| Compound | Symmetry | Case | Method | Remark | Result |
|---|---|---|---|---|---|
| Ag$_{12}$Al$_{5}$Ga | P$\bar{6}$2m, no. 189 | - | PET-OMat-S (machine-learned potential) | - | ΔE$_{f}$ -0.08 eV/atom |
| BaSr$_{3}$Sn$_{2}$O$_{8}$ | Cm, no. 8 | - | PBEsol | - | crystallographic density D$_{x}$ 5.974 g/cm^3; mean nearest-neighbour (NN) spacing 2.169 angstrom; cell length a 12.63 angstrom; b 5.763 angstrom; c-axis lattice parameter 5.848 angstrom; conventional unit-cell parameter β 90.17 ° |
| Be$_{2}$Cd$_{2}$SnPb$_{3}$As$_{8}$ | C2, no. 5 | - | HSE06 | - | calculated band gap 0.00 eV |
| Y$_{2}$RuCo | P4/mmm, no. 123 | Rh$_{\mathrm{Co}}$, 1 in every 8 substituted | r²SCAN | doubtful: the cells may be in different spin or electronic states, so their differences needn't come from the stated change | density of states within about 0.4 eV of the Fermi energy 0.693 states/eV per atom; M$_{tot}$ per cell 4.233 μB |